DFT-LDA predicts that perovskite-phase BaTiO3 with Sr occupying 1 of the Ba sites and Zr occupying 1 of the Ti sites in 8 formula units (single quasi-random supercell, zero stress) (remark: not checked against measurements) has an E_form from 0.875 perovskite-type BaTiO3 and 0.125 perovskite-type SrZrO3 of 7.9 meV per formula unit.